DFT results

compound & symmetry & case & functional & remark & result & measured \\
\hline
ReMo3S4Se4 & Pm & - & GGA-PBE & doubtful: it includes the strain energy of another functional's geometry & formation energy per atom -0.62 eV per atom & - \\
SnSrHf$_2$O$_6$ & P4/mmm, tetragonal & - & SevenNet-0 (machine-learned potential) & - & C$_{44}$ 65.65 GPa; ν$_H$ 0.290; polycrystalline longitudinal sound velocity 6.050 km/s; shear sound speed (polycrystalline) 3.292 km/s; Debye temperature from elastic constants 451.6 K & - \\
ScIn$_2$GaO$_6$ & R3, rhombohedral & biaxially strained by +1.5% in the (0001) plane & HSE & - & computed energy band gap 3.79 eV & - \\
ordered Cd$_{0.5}$Hg$_{0.5}$S & P3m1, trigonal & - & GGA-PBE & without LO-TO splitting & highest Γ-point phonon frequency 275 cm-1 & - \\
AlCu & Pm-3m, cubic & - & LAK & - & formation energy per atom -0.14 eV per atom & AlCu (η2, C2/m): formation enthalpy = -39.9 kJ/mol \\
CaGa$_2$ & R-3m, rhombohedral & - & GGA-PBEsol & doubtful & lattice parameter a 4.226 angstrom; minimum nearest-neighbour distance for Ga 2.453 angstrom & - \\
Nb$_2$MnSi$_6$ & C222, orthorhombic & biaxially strained by +1% in the (001) plane & GGA-PBE & - & net spin moment 0.10 μ_B/atom & - \\
InYAl$_2$N$_4$ & P-42m, tetragonal & - & GGA-PBE & - & static dielectric constant 11.4 & - \\